With SevenNet-l3i5 (machine-learned potential), we obtain for TaNbO5 (P1) (P1 order with 33% unlike pairs) (remark: doubtful: the cells may differ in a second way, such as a distortion that only some of them made, so their differences needn't come from the stated change) an energy relative to the Pm ordering of -6.137 meV per atom. With PET-OMAD-S+D3(BJ) (machine-learned potential), we obtain for In2Al2SbPAs2 (P1) (P1 order with 56% unlike pairs) an energy relative to the Pm ordering of 3.615 meV per atom. With GGA-PBE, we obtain for SnGe$_{3}$Se$_{4}$ (Cm) (remark: doubtful: it includes the strain energy of another functional's geometry) an energy relative to the Pm ordering of -2.660 meV per atom. With LDA, we obtain for MoSeTe (Pmmn) (remark: doubtful: it includes the strain energy of another functional's geometry) an energy relative to the Pm ordering of -8.594 meV per atom. Calculations on CdMgHg$_{2}$STe$_{3}$ (Pmm2) with GGA-PBE yield an energy relative to the Pm ordering of -26.88 meV per atom. Calculations on GaAl$_{3}$N$_{4}$ (Cm) (Cm configuration, 46% heteroatomic pairs) with GGA-PBEsol yield an energy relative to the Pm ordering of -0.654 meV per atom. Calculations on ScAlB$_{2}$N$_{4}$ (P1) (P1 configuration, 67% heteroatomic pairs) with r²SCAN (remark: doubtful: it includes the strain energy of another functional's geometry) yield an energy relative to the Pm ordering of -294.0 meV per atom. Calculations on GaAlN2 (P2/m) with GGA-PBEsol yield an energy relative to the Pm ordering of 2.818 meV per atom.